Calculated properties

With rSCAN, we obtain for Y2CaO4 (No. 227) a calculated minimum direct band gap of 4.898 eV.